With PET-OMat-S (machine-learned potential), we obtain for RhFeLa2Ge4 (space group Pm) a volume of 20.2 Å³/atom. Calculations on IrBiS (space group P213) with r²SCAN yield a volume of 19.8 Å³/atom. With GGA-PBEsol, we obtain for Ti5Ge (space group Cmmm) a volume of 15.9 Å³/atom. With r²SCAN, we obtain for D022 Al3Nb a volume of 15.7 Å³/atom.